Computed values

MACE-MPA-0 (machine-learned potential) run on Fe₇Ga (I4/mmm) finished: lowest optical phonon frequency at Γ (imaginary shown as negative) = 152.4 cm⁻¹
rev-vdW-DF2 run on strontium subnitride (R-3m) finished: lowest optical phonon frequency at Γ (imaginary shown as negative) = 95.63 cm⁻¹
optB88-vdW run on tin ditelluride (P-3m1) finished: lowest optical phonon frequency at Γ (imaginary shown as negative) = 88.66 cm⁻¹
PET-MAD-S 1.6 (machine-learned potential) run on Ag2HgZrS2Te2 (C2) finished: lowest optical phonon frequency at Γ (imaginary shown as negative) = 23.79 cm⁻¹
PET-OMAD-S (machine-learned potential) run on Zr₂TiGe₂ (P4/mbm) finished: lowest optical phonon frequency at Γ (imaginary shown as negative) = 97.16 cm⁻¹
SevenNet-l3i5+D3(BJ) (machine-learned potential) run on Pb₂LaNbO₆ (C2/m) finished: lowest optical phonon frequency at Γ (imaginary shown as negative) = -38.13 cm⁻¹
PET-OMat-S (machine-learned potential) run on TaWN₂ (P-6m2) finished: lowest optical phonon frequency at Γ (imaginary shown as negative) = 117.2 cm⁻¹
PET-OMat-S (machine-learned potential) run on LaCoNb₂O₇Cl (P4/mmm) finished: lowest optical phonon frequency at Γ (imaginary shown as negative) = -119.0 cm⁻¹
PET-OMat-S (machine-learned potential) run on CdGePBi (I2₁2₁2₁) finished: lowest optical phonon frequency at Γ (imaginary shown as negative) = 32.25 cm⁻¹
PET-MAD-S 1.6 (machine-learned potential) run on Sc₅Bi (Cmmm) finished: lowest optical phonon frequency at Γ (imaginary shown as negative) = 94.42 cm⁻¹
PBEsol run on Nb₄W₂RuCu (R-3m) finished: lowest optical phonon frequency at Γ (imaginary shown as negative) = 110.4 cm⁻¹
PET-OMAD-S+D3(BJ) (machine-learned potential) run on MgCd₃Zn₂S₆ (P3m1) finished: lowest optical phonon frequency at Γ (imaginary shown as negative) = 26.26 cm⁻¹
PBEsol run on Co₂NiAgAl₄ (Pmm2) finished: lowest optical phonon frequency at Γ (imaginary shown as negative) = 47.89 cm⁻¹
PET-OMAD-S (machine-learned potential) run on Cs4HgP2 (R-3m) finished: lowest optical phonon frequency at Γ (imaginary shown as negative) = 30.04 cm⁻¹
MACE-MPA-0 (machine-learned potential) run on CaSnNb₂O₈ (I-4m2) finished: lowest optical phonon frequency at Γ (imaginary shown as negative) = -153.2 cm⁻¹
MACE-MPA-0 (machine-learned potential) run on MgCdHg₄P₄ (C2/m) finished: lowest optical phonon frequency at Γ (imaginary shown as negative) = -44.47 cm⁻¹
SevenNet-0 (machine-learned potential) run on MgZr₃Ir₂NiIn₂ (Amm2) finished: lowest optical phonon frequency at Γ (imaginary shown as negative) = 59.03 cm⁻¹
r2SCAN+rVV10 run on CoNi₂Zn (P4/mmm) (remark: doubtful: it relaxed to a cell whose proportions differ from the given one's by over 8%) finished: lowest optical phonon frequency at Γ (imaginary shown as negative) = 175.4 cm⁻¹
MACE-MPA-0 (machine-learned potential) run on PtNi₂Ge (I-4m2) finished: lowest optical phonon frequency at Γ (imaginary shown as negative) = 90.74 cm⁻¹
MEAM (force field) run on Fe₂Mn (Immm) (remark: not the ground state) finished: lowest optical phonon frequency at Γ (imaginary shown as negative) = 140.1 cm⁻¹
r2SCAN run on CaSbO₃ (C2/m) finished: lowest optical phonon frequency at Γ (imaginary shown as negative) = 29.75 cm⁻¹
SevenNet-l3i5 (machine-learned potential) run on Mg₂InVO₆ (R3) finished: lowest optical phonon frequency at Γ (imaginary shown as negative) = 128.7 cm⁻¹
MACE-MPA-0 (machine-learned potential) run on KPbTa₂O₆ (Fm-3m) finished: lowest optical phonon frequency at Γ (imaginary shown as negative) = 35.58 cm⁻¹
MACE-MPA-0 (machine-learned potential) run on ScPt₅As (P4/mmm) finished: lowest optical phonon frequency at Γ (imaginary shown as negative) = 74.67 cm⁻¹